Calculations on D022 tantalum trialuminide (shear strain of +0.75% between the [100] and [001] directions) with rSCAN yield a density of states within about 0.2 eV of the Fermi level of 0.149 states/eV per atom, an energy relative to the unstrained cell of 0.311 meV/atom and a shear stress of 0.849 GPa.
With DFT-HSE06, we obtain for MnTa3 (#65) (using the W3Mn cell parameters) a density of states within about 0.2 eV of the Fermi level of 0.625 states/eV per atom and a mean Fermi velocity of 6.042 10⁵ m/s.
With WC, we obtain for CuRuAl2 (#225) (using the Ti2RuCu cell parameters) a density of states within about 0.2 eV of the Fermi level of 0.444 states/eV per atom and a mean Fermi velocity of 6.449 10⁵ m/s.
With DFT (LDA), we obtain for lanthanum iron oxide (#74) a density of states within about 0.2 eV of the Fermi level of 0.493 states/eV per atom, a spin polarisation near the Fermi level of -60.59 % and a largest spin moment on one atom of 2.848 μB. As measured, LaFeO3 (Pnma) has an ordered moment of 4.6 μB (for Fe).
With SCAN, we obtain for SrTi2C2 (I4/mmm) a density of states within about 0.2 eV of the Fermi level of 0.399 states/eV per atom.
With DFT-HSE06, we obtain for InAuTi4N2 (#187) a density of states within about 0.2 eV of the Fermi level of 0.385 states/eV per atom.
With PBEsol+SOC, we obtain for LuMg3 (#225) a density of states within about 0.2 eV of the Fermi level of 0.460 states/eV per atom.
Calculations on ordered Ba0.75Sr0.25 (#25) with mBEEF yield a density of states within about 0.2 eV of the Fermi level of 1.517 states/eV per atom and a mean Fermi velocity of 1.977 10⁵ m/s.
With DFT (LDA), we obtain for Al3AgZr4 (#47) a density of states within about 0.2 eV of the Fermi level of 0.738 states/eV per atom.
Calculations on Ga3PdSr (#107) with DFT-HSE06 yield a density of states within about 0.2 eV of the Fermi level of 0.329 states/eV per atom.
Calculations on WTiSiGe3 (Amm2) with DFT-r2SCAN yield a density of states within about 0.2 eV of the Fermi level of 0.361 states/eV per atom, a Drude plasma energy (mean over directions) of 5.100 eV and a resistivity times mean free path, ρλ (mean over directions) of 13.26 10⁻¹⁶ Ω m².
Calculations on PdPtTe4 (#164) with DFT (LDA) (remark: doubtful: the average over energy may be far from the value at the Fermi level itself, and can even change the other way) yield a density of states within about 0.2 eV of the Fermi level of 0.467 states/eV per atom.
With DFT-HSE06, we obtain for PbW5 (#65) a density of states within about 0.2 eV of the Fermi level of 0.566 states/eV per atom.
Calculations on Sn2Au (#58) with WC yield a density of states within about 0.2 eV of the Fermi level of 0.378 states/eV per atom.
Calculations on InPd2Sr (#194) (+0.5% strain applied along the [11-20] axis) with DFT-HSE06 yield a density of states within about 0.2 eV of the Fermi level of 0.379 states/eV per atom, an energy relative to the unstrained cell of 0.231 meV/atom and a uniaxial stress, positive in tension of 0.617 GPa.
Calculations on Mg2CaLa3 (#123) with DFT (LDA) yield a density of states within about 0.2 eV of the Fermi level of 1.014 states/eV per atom.